Calculated properties

Task: estimate the HSE result for Ga3Al3Sb4As2 (P3m1) (remark: doubtful: it includes the strain energy of another functional's geometry).
Answer: formation energy from the elements -0.34 eV per atom

Q: What does r²SCAN give for GeTe (P63/mmc)?
A: The density ρ is 6.107 g/cm3, the mean NN distance is 3.011 Å, the lattice constant a is 4.158 Å, the unit-cell parameter c is 7.272 Å and the average Ge-site bond length (6 nearest neighbors) is 3.011 Å.
In experiments on GeTe (rhombohedral, R3m), the density is 6.19 g/cm³.